{"compound": "CaInFeF6", "space_group": "P312", "method": "r2SCAN", "direction-averaged hole mass mh (harmonic mean) [m₀]": 1.551, "Hill shear modulus [GPa]": 8.90, "Young's modulus E in the Hill approximation [GPa]": 24.30, "elastic stiffness constant C11 [GPa]": 66.10, "elastic stiffness constant C12 [GPa]": 48.72, "elastic stiffness constant C13 [GPa]": 20.55}